We ran r2SCAN on r2SCAN+rVV10 geometries on the reaction Si-CH3 + H2 → Si-H + CH4 of one molecule with one Si-CH3 bond in low-k organosilicate glass (SiCOH) with a 1:1 CH3:Si ratio (Si22C22O33H66 supercell) (attack at the Si of one SiO3C1 unit, 1.85 Å bond picked for low final-state energy, leaving C attached to 3 H and 1 Si at 110°, 110° and 113° to this bond) (remark: not checked against measurements; the glass is a bond-switching model) and found that its ΔE(free molecule + empty glass → pre-reaction complex) is 0.12 eV.
When the reaction P=O + NH3 → P(NH2)-OH of one molecule with one P=O bond in PSG with a cation fraction P/(P + Si) of 1/9 (model Si32P4O74) (at one 1.45 Å bond chosen for a low-energy saddle point, where the P under attack has 4 O neighbours and the O of the double bond has 1 P) is calculated with rev-vdW-DF2 on r2SCAN+rVV10 geometries (remark: not checked against measurements; the glass is a bond-switching model; other bonds change too), the ΔE(free molecule + empty glass → pre-reaction complex) is -0.42 eV.
When the reaction Si-N + H2O → Si-OH + H-N of one molecule with one Si-N bond in hydrogenated amorphous silicon nitride (a-SiN:H, 20 at.% H, Si44N62H26 supercell) (for one representative 1.71 Å Si–N bond, attacked Si coordinated by 4 N, leaving N by 3 Si, at 111° and 131° to the breaking bond) is calculated with r2SCAN on r2SCAN+rVV10 geometries (remark: not checked against measurements; the glass is a bond-switching model), the ΔE(free molecule + empty glass → pre-reaction complex) is 0.66 eV.
We ran PBE0-D3(BJ) on r2SCAN+rVV10 geometries on the reaction Si-Si + HF → Si-F + H-Si of one molecule with one Si-Si bond in hydrogenated amorphous silicon-carbon alloy (a-SiC:H) with 42 at.% H (model composition Si40C44H60) (at one 2.47 Å bond selected for low transition-state energy, attacked Si coordinated by 3 C and 1 Si, leaving Si by 3 C and 1 Si, its other bonds at 101°, 110° and 119° to the breaking bond) (remark: not checked against measurements; the glass is a bond-switching model) and found that its ΔE(free molecule + empty glass → pre-reaction complex) is 0.32 eV.
We ran r2SCAN on r2SCAN+rVV10 geometries on the reaction Si-C + H2O → Si-OH + H-C of one molecule with one Si-C bond in Si28B24N54C8H10 model of amorphous SiBCN with 8 at.% hydrogen (single typical site, bond length 2.01 Å, target Si coordination: 2 N and 2 C, leaving C coordination: 4 Si, angles to the bond at C: 91°, 115°, 117°) (remark: not checked against measurements; the glass is a bond-switching model; this glass's gap and easiest reactions may be those of defects) and found that its ΔE(free molecule + empty glass → pre-reaction complex) is 4.04 eV.
When the reaction Si-O + HF → Si-F + H-O of one molecule with one Si-O bond in amorphous fluorinated silicon oxide (SiOF) with 7 at.% fluorine (simulation cell Si36F8O68) (attack on Si bonded to 4 O, cleaving one typical 1.62 Å bond to O that bridges 2 Si at 142°) is calculated with r2SCAN on r2SCAN+rVV10 geometries (remark: not checked against measurements; the glass is a bond-switching model), the ΔE(free molecule + empty glass → pre-reaction complex) is -0.37 eV.
When the reaction Si-O + H2O → Si-OH + H-O of one molecule with one Si-O bond in porous low-k organosilicate glass (SiCOH) with two methyl groups per three Si atoms (simulated as Si27C18O45H54) (a single typical 1.63 Å bond between the attacked Si (bound to 3 O, 1 C) and the leaving O (bound to 2 Si, bond angle 134°)) is calculated with r2SCAN on r2SCAN+rVV10 geometries (remark: not checked against measurements; the glass is a bond-switching model), the ΔE(free molecule + empty glass → pre-reaction complex) is -0.28 eV.
When the reaction Si-N + HBr → Si-Br + H-N of one molecule with one Si-N bond in a-Si2N2O (single site selected for low E_TS, d(Si–N) = 1.72 Å, attacked Si bonded to 1 O + 3 N, leaving N to 3 Si, ∠Si–N–Si = 87° and 122° from this bond) is calculated with r2SCAN+rVV10 (remark: not checked against measurements; a learned potential made the glass), the ΔE(free molecule + empty glass → pre-reaction complex) is 0.42 eV.
We ran rev-vdW-DF2 on r2SCAN+rVV10 geometries on the reaction Si-O + HF → Si-F + H-O of one molecule with one Si-O bond in B- and P-doped silica glass with B:P:Si = 3:2:14 (simulated as Si28B6P4O75) (for one 1.6 Å Si–O bond chosen for its low-energy transition state, attacked Si coordinated by 4 O, leaving O by 2 Si, Si–O–Si angle 138°) (remark: not checked against measurements; the glass is a bond-switching model) and found that its ΔE(free molecule + empty glass → pre-reaction complex) is -0.23 eV.
We ran r2SCAN+rVV10 on the reaction Si-O + HCl → Si-Cl + H-O of one molecule with one Si-O bond in amorphous SiO2 with one OH group to six Si (modelled as Si36O75H6) (at one 1.61 Å bond picked for a low product, with the attacked Si bonded to 4 O, and the leaving O to 2 Si at an angle of 141° to the bond) (remark: not checked against measurements; the glass is a bond-switching model) and found that its ΔE(free molecule + empty glass → pre-reaction complex) is -0.23 eV.
We ran r2SCAN on r2SCAN+rVV10 geometries on the reaction Si-C + CH3OH → Si-OCH3 + H-C of one molecule with one Si-C bond in non-crystalline SiCN hydrogenated to 39 at.% H (cell formula Si36N22C28H54) (scission of a representative 1.87 Å bond, with 1 N and 3 C around the attacked silicon and 2 H and 2 Si around the leaving carbon, whose other bonds lie 105°, 113° and 117° from it) (remark: not checked against measurements; the glass is a bond-switching model) and found that its ΔE(free molecule + empty glass → pre-reaction complex) is -0.23 eV.
When the reaction Si-O + NH3 → Si-NH2 + H-O of one molecule with one Si-O bond in amorphous MgSiO3 (at one 1.62 Å bond picked as typical, with the attacked Si bonded to 4 O, and the leaving O to 1 Si and 3 Mg at angles of 80°, 128° and 139° to the bond) is calculated with r2SCAN on r2SCAN+rVV10 geometries (remark: not checked against measurements; a learned potential made the glass; other bonds change too; the search is unsure in glasses with a metal; counted from a lower form of the glass), the ΔE(free molecule + empty glass → pre-reaction complex) is 1.19 eV.
We ran rev-vdW-DF2 on r2SCAN+rVV10 geometries on the reaction Si-O + NH3 → Si-NH2 + H-O of one molecule with one Si-O bond in Si42C10O64 model of amorphous silicon oxycarbide containing 9 at.% carbon and no hydrogen (attack on Si bonded to 4 O, cleaving one typical 1.61 Å bond to O that bridges 2 Si at 129°) (remark: not checked against measurements; the glass is a bond-switching model) and found that its ΔE(free molecule + empty glass → pre-reaction complex) is -0.40 eV.
We ran PBE0-D3(BJ) on r2SCAN+rVV10 geometries on the reaction Si-N + NH3 → Si-NH2 + H-N of one molecule with one Si-N bond in a-Si4O5N2 (single site selected for low E_TS, d(Si–N) = 1.81 Å, attacked Si bonded to 2 O + 2 N, leaving N to 3 Si, ∠Si–N–Si = 86° and 150° from this bond) (remark: not checked against measurements; a learned potential made the glass; other bonds change too) and found that its ΔE(free molecule + empty glass → pre-reaction complex) is -0.98 eV.
When the reaction Si-N + HF → Si-F + H-N of one molecule with one Si-N bond in silicon-rich hydrogenated amorphous silicon nitride (SiN:H) with 13% H (modelled as Si52N56H16) (at one 1.75 Å bond picked for a low transition state, with the attacked Si bonded to 3 N and 1 Si, and the leaving N to 3 Si at angles of 113° and 116° to the bond) is calculated with rev-vdW-DF2 on r2SCAN+rVV10 geometries (remark: not checked against measurements; the glass is a bond-switching model), the ΔE(free molecule + empty glass → pre-reaction complex) is -0.74 eV.
When the reaction Al-O + H2 → Al-H + H-O of one molecule with one Al-O bond in a-Al2O3 (for one representative 1.83 Å Al–O bond, attacked Al coordinated by 5 O, leaving O by 3 Al, at 98° and 107° to the breaking bond) is calculated with r2SCAN on r2SCAN+rVV10 geometries (remark: not checked against measurements; a learned potential made the glass; the search is unsure in glasses with a metal), the ΔE(free molecule + empty glass → pre-reaction complex) is 1.25 eV.
When the reaction Al-O + H2O → Al-OH + H-O of one molecule with one Al-O bond in a-Zr2Al2O7 (for cleavage of an individual 1.81 Å Al–O bond chosen for a low-lying transition state, target Al bearing 5 O, departing O shared by 1 Al and 2 Zr at 101° and 125° to that bond) is calculated with PBE0-D3(BJ) on r2SCAN+rVV10 geometries (remark: not checked against measurements; a learned potential made the glass; other bonds change too; the search is unsure in glasses with a metal), the ΔE(free molecule + empty glass → pre-reaction complex) is 0.05 eV.
We ran PBE0-D3(BJ) on r2SCAN+rVV10 geometries on the reaction Si-O + HF → Si-F + H-O of one molecule with one Si-O bond in Si40O40N18C10H14 model of amorphous SiOCN with 11 at.% hydrogen (single site chosen for low product energy, bond length: 1.64 Å, attacked Si coordination: 3 O + 1 C, leaving O coordination: 2 Si, bond angle at that O: 144°) (remark: not checked against measurements; the glass is a bond-switching model) and found that its ΔE(free molecule + empty glass → pre-reaction complex) is 0.51 eV.
We ran r2SCAN+rVV10 on the reaction Al-O + H2O → Al-OH + H-O of one molecule with one Al-O bond in a-HfAl2O5 (breaking one 1.73 Å bond picked so that both TS and product lie low in energy, where the target Al has 4 bonds to O and the outgoing O has 3 to Al, the breaking one meeting the others at 116° and 125°) (remark: not checked against measurements; a learned potential made the glass; the search is unsure in glasses with a metal) and found that its ΔE(free molecule + empty glass → pre-reaction complex) is -0.02 eV.
We ran rev-vdW-DF2 on r2SCAN+rVV10 geometries on the reaction Si-O + HCl → Si-Cl + H-O of one molecule with one Si-O bond in amorphous organosilica (SiCOH) with a quarter of its siloxane linkages replaced by Si-CH2-Si (represented by Si32C16O48H32) (single site chosen for low product energy, bond length: 1.63 Å, attacked Si coordination: 3 O + 1 C, leaving O coordination: 2 Si, bond angle at that O: 148°) (remark: not checked against measurements; the glass is a bond-switching model) and found that its ΔE(free molecule + empty glass → pre-reaction complex) is -0.11 eV.
We ran rev-vdW-DF2 on r2SCAN+rVV10 geometries on the reaction Si-O + NH3 → Si-NH2 + H-O of one molecule with one Si-O bond in amorphous Si40O70 cell representing SiOₓ at x = 1.75 (for one 1.63 Å Si–O bond chosen for its low-energy transition state, attacked Si coordinated by 4 O, leaving O by 2 Si, Si–O–Si angle 137°) (remark: not checked against measurements; the glass is a bond-switching model) and found that its ΔE(free molecule + empty glass → pre-reaction complex) is -0.63 eV.
When the reaction Si-O + NH3 → Si-NH2 + H-O of one molecule with one Si-O bond in a-SiO2 (single reaction site chosen for low E_TS and low E_product, 1.65 Å bond, first shell of attacked Si: 4 O, of leaving O: 2 Si, θ(Si–O–Si) = 157°) is calculated with rev-vdW-DF2 on r2SCAN+rVV10 geometries (remark: not checked against measurements; a learned potential made the glass), the ΔE(free molecule + empty glass → pre-reaction complex) is -0.21 eV.
When the reaction Si-O + H2O → Si-OH + H-O of one molecule with one Si-O bond in amorphous CaMgSi2O6 (at one 1.68 Å bond picked as typical, with the attacked Si bonded to 4 O, and the leaving O to 2 Si and 1 Ca at angles of 89° and 124° to the bond) is calculated with r2SCAN on r2SCAN+rVV10 geometries (remark: not checked against measurements; a learned potential made the glass; other bonds change too; the search is unsure in glasses with a metal; includes a lasting rearrangement of the glass), the ΔE(free molecule + empty glass → pre-reaction complex) is 0.65 eV.
When the reaction Al-N + H2O → Al-OH + H-N of one molecule with one Al-N bond in a-Al3O3N (single typical site, bond length 1.82 Å, target Al coordination: 2 O and 2 N, leaving N coordination: 4 Al, angles to the bond at N: 106°, 115°, 127°) is calculated with r2SCAN+rVV10 (remark: not checked against measurements; a learned potential made the glass; other bonds change too; the search is unsure in glasses with a metal), the ΔE(free molecule + empty glass → pre-reaction complex) is 0.30 eV.
When the reaction Si-N + H2O → Si-OH + H-N of one molecule with one Si-N bond in a-Hf2Si2O5N2 (a single 1.7 Å bond taken as typical, Si under attack has 2 Si–O and 2 Si–N bonds, leaving N bridges 3 Si with angles of 122° and 123° to the attacked bond) is calculated with PBE0-D3(BJ) on r2SCAN+rVV10 geometries (remark: not checked against measurements; a learned potential made the glass; other bonds change too; the search is unsure in glasses with a metal), the ΔE(free molecule + empty glass → pre-reaction complex) is -1.44 eV.
We ran r2SCAN+rVV10 on the reaction Ti-O + NH3 → Ti-NH2 + H-O of one molecule with one Ti-O bond in a-TiO2 (scissile bond of 1.79 Å chosen to give a low-energy product, attacked Ti center 5-fold coordinated by O, departing O 2-fold by Ti with a bond angle of 138°) (remark: not checked against measurements; a learned potential made the glass; other bonds change too; the search is unsure in glasses with a metal) and found that its ΔE(free molecule + empty glass → pre-reaction complex) is -0.76 eV.
We ran rev-vdW-DF2 on r2SCAN+rVV10 geometries on the reaction Al-O + H2O → Al-OH + H-O of one molecule with one Al-O bond in a-Al2SiO5 (for one representative 1.8 Å Al–O bond, attacked Al coordinated by 4 O, leaving O by 3 Al, at 123° and 127° to the breaking bond) (remark: not checked against measurements; a learned potential made the glass; other bonds change too; the search is unsure in glasses with a metal) and found that its ΔE(free molecule + empty glass → pre-reaction complex) is 0.87 eV.
When the reaction Si-O + H2O → Si-OH + H-O of one molecule with one Si-O bond in a-La2Si2O7 (for a representative 1.64 Å bond between the Si under attack (bound to 4 O) and the leaving-group O (bound to 1 Si and 2 La, at 95° and 118° to the bond)) is calculated with rev-vdW-DF2 on r2SCAN+rVV10 geometries (remark: not checked against measurements; a learned potential made the glass; other bonds change too; the search is unsure in glasses with a metal), the ΔE(free molecule + empty glass → pre-reaction complex) is -0.16 eV.
We ran r2SCAN+rVV10 on the reaction Si-O + HF → Si-F + H-O of one molecule with one Si-O bond in BSG (Si30B8O72, B:Si = 4:15) (attack on Si bonded to 4 O, cleaving one typical 1.61 Å bond to O that bridges 2 Si at 148°) (remark: not checked against measurements; the glass is a bond-switching model) and found that its ΔE(free molecule + empty glass → pre-reaction complex) is -0.44 eV.